Computed values

Calculations on triclinic KTl2TiBr6 (potassium thallium titanium bromide) in P-1 with r2SCAN+U+rVV10 shifted to the HSE06 gap yield a refractive index at 589 nm (at 25° from b) of 2.03, a refractive index at 589 nm (at 55° from a) of 2.05 and a refractive index at 589 nm (at 36° from a) of 2.06.
With r2SCAN+rVV10, we obtain for monoclinic Tl3YBi2Te6 (thallium yttrium bismuth telluride) in C2/m an electrons per atom (filled shells, Tl 6s) of 1.9, a band centre from the valence band top (filled shells, Tl 6s) of -5.06 eV, an electrons per atom (filled shells, Tl 6p) of 1.1, an electrons per atom (filled shells, Y 4d) of 1.8, an electrons per atom (filled shells, Bi 6s) of 2.0 and a band centre from the valence band top (filled shells, Bi 6s) of -10.99 eV.